formula; system; theory; remark; result
amorphous In-Ga-Zn-O (In:Ga:Zn = 5:1:6); "H atom (of a hydroxyl; nearest O at 0.975 and 2.18 Å; its O has Zn at 1.99 Å (which has 4 O), In at 2.28 Å (6 O), In at 2.38 Å (4 O)) at interstitial H (charge -1; as a hydroxyl; nearest metals Zn at 2.4 Å, In at 2.6 Å, In at 2.8 Å, In at 2.9 Å and In at 3.1 Å)"; HSE06 on r2SCAN geometries; "such values missed their lab check, which had only other elements; a learned potential made the glass; metals trap two of the electrons, and in HSE06 such forms are almost never as stable as charge +1; includes a lasting rearrangement of the glass"; "quadrupolar coupling C_Q(²H) 0.272 MHz; electric field gradient asymmetry parameter 0.06"
the sublimation Al2(tBu)2(NEtMe)2Cl2(s) → Al2(tBu)2(NEtMe)2Cl2(g); molecular crystal, space group P-421c, 4 formula units per primitive cell; r2SCAN-D4//rev-vdW-DF2; the same calculation in rev-vdW-DF2 missed its lab check on differences between like compounds; "static sublimation energy without vibrational contributions 109.0 kJ mol⁻¹; approximate solid-to-gas enthalpy change at 298 K (static energy change − 2RT) 104.0 kJ mol⁻¹; D4 vdW part of the vibrationless sublimation energy 68.7 kJ mol⁻¹"
gaseous SiHFI; name: fluoroiodosilyl radical; binary-encounter-Bethe (BEB) theory on Hartree-Fock orbitals with an ωB97M-V threshold; not checked against measurements; "total electron ionization (EI) cross-section maximum 9.12 Å²; E(σ_max) for electron-impact ionization 63 eV"
bare Cu(111) surface; ordered monolayer of the thiol C18H38S (R-SH → RS* + ½ H2, R = octadecyl), 1-molecule cell, 3.64 molecules/nm²; optB88-vdW on rev-vdW-DF2 geometries; "this kind of calculation missed its lab check; without the metal adatoms that real thiolates bind; such changes were mostly too negative; noisy by about 0.05 eV"; work function change upon coating -0.97 eV